Simulation summary

Y4AuTe (#62) / r2SCAN meta-GGA / field gradient Vzz (Au): -19.1 ×10²¹ V/m² / field gradient's asymmetry (Au): 0.76 / quadrupole coupling size (Au): 252 MHz / highest NQR line (Au): 138 MHz
MnScIrO6 (#163) / r²SCAN+U / field gradient Vzz (Mn): 0.33 ×10²¹ V/m² / quadrupole coupling size (Mn): 2.60 MHz / highest NQR line (Mn): 0.781 MHz
Ag3IrF7 (#8) / r2SCAN meta-GGA / field gradient Vzz (Ir): -38.3 ×10²¹ V/m² / field gradient's asymmetry (Ir): 0.16 / quadrupole coupling size (Ir): 755 MHz / highest NQR line (Ir): 379 MHz
Rh2AuSi (#123) / r2SCAN meta-GGA / field gradient Vzz (Si): -1.60 ×10²¹ V/m²